DFT results

Q: What does HSE06 hybrid DFT give for GaCdCuS₃ (C222₁, no. 20) (window: 150 450)?
A: The Raman scattering efficiency of the strongest peak in the 150–450 cm⁻¹ range (HSE06) is 625.7 10⁻⁹ per cm and steradian, the total Raman scattering efficiency in the 150–450 cm⁻¹ range (HSE06, LO modes excluded) is 2416.8 10⁻⁹ per cm and steradian, the Raman area ratio A_peak/A_total (strongest peak within 150–450 cm⁻¹ over full spectrum, HSE06) is 24 % and the highest Γ-point phonon frequency without LO–TO splitting (HSE06) is 355 cm⁻¹.